First-principles data

C2H5(ads) → C2H4(ads) + H(ads) on the Ru(0001) surface / harmonic transition-state theory on rev-vdW-DF2 (remark: this method missed its lab check on barriers) / 200 °C forward rate constant, log10(k/s⁻¹): 11.5 / 300 °C forward rate constant, log10(k/s⁻¹): 11.7 / 400 °C forward rate constant, log10(k/s⁻¹): 11.9 / lg(k_rev/s⁻¹) at 300 °C, site-normalised, unit coverages: 7.2